First-principles data

r²SCAN gives the calcium lutetium oxide CaLu₂O₄ in Fd3̄m, #227 an E_f of -3.67 eV per atom.
WC predicts that intermetallic RuNiPtIn in F4̄3m, #216 (remark: doubtful: it includes the strain energy of another functional's geometry) has an E_f of 0.11 eV per atom.
r²SCAN gives the cesium rubidium potassium phosphide Cs₃RbK₂P₂ in P3m1, #156 an E_f of -0.32 eV per atom.
MACE-MPA-0 (machine-learned potential) predicts that the calcium iridium platinum oxide Ca₂IrPtO₆ in P3̄m1, #164 has an E_f of -1.51 eV per atom.